DFT results

- CHBr3 (P6_3), at a pressure of 3 GPa: r2SCAN+D3(BJ) (remark: doubtful) mh* (harmonic average over directions) 0.982 mₑ
- C24H12Cl6 (P-1): DFT-LDA (remark: doubtful) mh* (harmonic average over directions) 3.542 mₑ
- Y6ScInN8 (P2/m), -0.8% uniaxial strain along [100]: r²SCAN mh* (harmonic average over directions) 0.516 mₑ, energy relative to the unstrained structure 0.869 meV atom⁻¹, uniaxial stress σ (positive in tension) -2.318 GPa
- NaLiWO4 (I-4), cell parameters taken from NaLiCrO4: GGA-PBEsol (remark: doubtful) mh* (harmonic average over directions) 5.331 mₑ
- CsRb3Gd4Te8 (R-3m): HSE12 mh* (harmonic average over directions) 0.327 mₑ, Hill-averaged shear modulus GH 17.06 GPa, E_Hill 42.62 GPa, stiffness matrix element C11 53.52 GPa, stiffness matrix element C12 14.69 GPa, stiffness matrix element C13 17.27 GPa
- BiY2FeO6 (R3): r2SCAN+rVV10 (remark: not the ground state) mh* (harmonic average over directions) 1.693 mₑ, maximum spin magnetic moment on a single atom 4.005 Bohr magnetons
- C28H12F4N4O2S2 (P-1), at a pressure of 4 GPa: PBEsol+D3 (remark: doubtful) mh* (harmonic average over directions) 1.006 mₑ
- GeMg3O4 (R-3m): mBJ (remark: doubtful) mh* (harmonic average over directions) 4.118 mₑ
- MgZn5Se2Te4 (P3m1): MVS mh* (harmonic average over directions) 0.461 mₑ
- CaOF (C2/m), biaxial ε∥ = +1.2%, (001) plane: HSE (remark: doubtful) mh* (harmonic average over directions) 6.695 mₑ
- CCl3F3Si (C2/m), at 2 GPa: BEEF-vdW mh* (harmonic average over directions) 2.524 mₑ
- Mn2GeI6 (C2/m): r2SCAN+rVV10 mh* (harmonic average over directions) 0.777 mₑ, maximum spin magnetic moment on a single atom 4.634 Bohr magnetons
- C4H5NO4S (P-1), biaxial ε∥ = +1%, (100) plane: r2SCAN+D3(BJ) (remark: doubtful) mh* (harmonic average over directions) 7.027 mₑ
- C2H8ClN5O (P-1): rVV10 (remark: doubtful) mh* (harmonic average over directions) 3.674 mₑ
- C2N2O6S2 (C2/c), at a pressure of 4.5 GPa: HISS (remark: doubtful) mh* (harmonic average over directions) 5.011 mₑ
- C2H3N (P2_1/c), at a pressure of 1.5 GPa: r2SCAN+D3(BJ) (remark: doubtful) mh* (harmonic average over directions) 3.675 mₑ